Calculated properties

crystal, symmetry, system, method, remark, result
BaAgSeF, P4/nmm, "(100) surface plane, 6.5 Å film", optPBE-vdW, doubtful: it includes the strain energy of another functional's geometry, E_surf 0.72 J/m2
rock-salt PbPo, -, "(001) surface plane, 9.9 Å film", TASK, -, calculated energy gap 1.25 eV
TiGe3O8, Pmmm, "Sb incorporated on the Ge sublattice (site 2 of 3), 1 in 9", DD-RSH-CAM, doubtful, calculated widest DOS gap near the Fermi level EF 3.521 eV; net spin magnetic moment per cell 0.000 μ_B; max. atomic spin moment ms 0.000 μ_B
Al2AsBi, I-42d, "neutral Al vacancy, 32-atom cell, from the pure elements", mBEEF, doubtful: it includes the strain energy of another functional's geometry, E_f 2.92 eV
Au2Cu, I4/mmm, "Pd incorporated on the Au sublattice, 1 in 18", PBEsol, -, substitution energy -0.41 eV
HfZrNb2Sn2, I4mm, "Al incorporated on the Sn sublattice (next to 4 Hf, 4 Nb and 1 Zr), 1 in 10", PBEsol, -, N(E) within ~0.4 eV of EF 0.615 states/eV per atom
Nb2PtAl3, P6_3/mmc, -, PBEsol, -, mean atomic volume 15.4 Å^3/atom
MgNiO3, Pnma, "(100) surface, 10.2 Å film", HSE06, -, calculated minimum direct band gap 1.187 eV